Formula & System & Method & Remark & Ru 3d5/2 core-level binding energy relative to EF (calibrated against one experimental peak) [eV] & Ru 3d5/2 core-level shift with respect to the substrate line [eV] & Ru 3d5/2 BE shift from the substrate line (initial-state part only) [eV] & Screening component of the substrate-referenced ruthenium 3d5/2 binding-energy shift [eV] \\
\hline
bare Ru(0001) & surface Ru atom (bonded to H and 9 Ru; level with the adsorbate-free surface's top heavy atom; one of 4 alike) beside reacted SiH4 (split into SiH (on Ru) and 3 × H (on Ru)), coverage 0.99 per nm² & r2SCAN ΔSCF on r2SCAN+rVV10 geometries & its lab check passed, but had no case like this; other products may be lower & 279.69 & -0.30 & -0.23 & -0.07 \\